Computed values

Task: estimate the PBEsol+D3(BJ) result for tetragonal BeTl2GeTe4 [I-42m] (I-42m ordered phase, 33% dissimilar pairs) (remark: doubtful: it includes the strain energy of another functional's geometry).
Answer: E_f -0.09 eV atom⁻¹

Q: What does r²SCAN give for monoclinic Ca2CoNi3 [C2/m]?
A: The E_f is -0.03 eV atom⁻¹.